r2SCAN+SOC run on AlWMoNb (P4/mmm, No. 123), 2:2 superlattice finished: formation energy = -0.01 eV/atom